DFT results

When hexagonal B4N3Sb (P-6m2) is calculated with PBE+D3(BJ), the density is 3.367 g/cm³, the mean distance to the nearest neighbour is 1.726 Å, the lattice constant a is 2.990 Å, the lattice constant c is 13.19 Å and the mean distance from the Sb site to its 3 nearest neighbours is 1.726 Å.

We ran LDA on a freestanding sheet of GeSb2Se4 (remark: doubtful) and found that its electron affinity is 5.66 eV.

We ran r2SCAN on monoclinic Cu2Ir2MoW3 (Pm) and found that its lattice constant a is 5.356 Å, its lattice constant b is 4.450 Å, its lattice constant c is 5.510 Å, its density is 16.69 g/cm³, its mean distance to the nearest neighbour is 2.660 Å and its β of the conventional cell is 118.6 °.

When orthorhombic TaTiCSn (Pmm2) (at 10 GPa) is calculated with PET-MAD-S 1.6 (machine-learned potential), the volume is 16.8 Å³/atom.